According to ωB97M-V without VV10//ωB97X-D3(BJ), gaseous BMe3(OMe2) (name: (dimethyl ether)trimethylboron) (remark: not checked against measurements) has a mean static electronic polarizability of 13.0 Å³.